{"compound": "Mo4Se3Te5", "space_group": "P3m1", "system": "+2.25% shear strain between [1-100] and [0001]", "method": "DFT-LDA", "remark": "doubtful: the gap is so narrow that the bands may be crossed or inverted", "calculated E_gap [eV]": 0.03}
{"compound": "tungsten diselenide", "system": "nanosheet, strained +3% along both in-plane axes", "method": "Stillinger-Weber (force field)", "min. optical phonon freq. at Γ (imag. as negative) [cm^-1]": 174.2}